- amorphous InGaZnO4 (cooled at 3 K/ps), Ga atom (bonded to 4 O; 2.37 Å from the defect) at interstitial H (charge +1; as a hydroxyl; nearest metals Ga at 2.3 Å, Ga at 2.4 Å, In at 2.6 Å, Ga at 3.0 Å and Ga at 3.0 Å): HSE06 on r2SCAN geometries (remark: such values missed their lab check; a learned potential made the glass) quadrupole coupling C_Q of ⁷¹Ga -30.2 MHz